Simulation summary

HSEsol run on Rb2ScAgCl6 (space group P4/mmm) finished: calculated Eg^dir = 3.682 eV